First-principles data

At the GGA-PBE level, bcc iron shows a longitudinal speed of sound in a polycrystal of 6.051 km/s, a transverse speed of sound in a polycrystal of 3.180 km/s and an elastic Debye temperature of 471.1 K. As measured, it has a longitudinal speed of sound of 5960 m/s, a transverse speed of sound of 3220 m/s, or 3.22 km/s and a Debye temperature of 470 K (α).
At the r²SCAN level, alumina (R-3, No. 148) shows a theoretical band gap of 6.9 eV. When Al2O3 (α, R-3c) is measured, the band gap is 8.7 eV (single crystal).
According to GGA-PBEsol, TaW3Mo (Fmm2, No. 42) has a lowest optical phonon at the zone centre (negative if imaginary) of 75.29 cm⁻¹.
According to SevenNet-0 (machine-learned potential), a neutral Zn vacancy in ZnS (I-4m2) (under -1% of biaxial strain in the (001) plane, 32-atom cell, S-rich) has a formation energy of 1.6 eV.
According to GGA-PBEsol, a neutral O interstitial defect in InGa2Al3As6 (P1, No. 1) (24-atom cell, from the pure elements) has a formation energy of -1.5 eV.
At the GGA-PBE level, CsCl-type cesium hydride(1 1 0) surface (Pm-3m, No. 221) (5.4 Å film) shows an ionization energy of 2.9 eV.
At the PBE+rVV10L level, a neutral C monovacancy (next to 1 Ga and 3 Nb) in GaNbC2 (P63mc, No. 186) (32-atom cell, from the pure elements) (remark: doubtful: it includes the strain energy of another functional's geometry) shows a formation energy of 1.3 eV.
According to HSE06+D3(BJ), cesium tin(IV) iodide(1 1 1) surface (Fm-3m, No. 225) (20.0 Å film) has a theoretical smallest direct gap of 0.934 eV.
According to GGA-PBEsol, P at a substitutional site in silicon (1.85% P) has a lattice constant a of 5.433 Å, a mean distance from the doped site to its 4 nearest neighbours of 2.353 Å and a change in volume per atom of -0.419 %.
At the PW91 level, a P substitutional on S in a sheet of PtSSe (1 in 12) (remark: doubtful) shows a work function of 5.8 eV.
According to r²SCAN, B2NP(11-20) surface (R3m, No. 160) (8.7 Å film) has an ionization energy of 5.0 eV.
According to r²SCAN, a Si substitutional on Ga (site 1 of 2) in Ga2InP3 (P3m1, No. 156) (1 in 8) has a lattice constant a of 3.974 Å, a lattice constant c of 9.646 Å, a mean distance from the doped site to its 4 nearest neighbours of 2.312 Å and a change in volume per atom of 0.021 %.